Simulation summary

wurtzite AlN (#186), lithium–carbon complex (Li_Al–C_N), charge -2, spin 1/2, about C3v symmetry, nucleus: Al with 1 C at 1.89 Å and 3 N at 1.89 to 1.94 Å, 1.89 Å from the atom with the most spin, mean of 3 alike; DD-PBE0 on HSE06 geometries (remark: the isotropic part lacks core polarization); ²⁷Al isotropic hyperfine coupling constant: -33.1 MHz; ²⁷Al anisotropic hyperfine constant b (A∥ = a + 2b): 1.80 MHz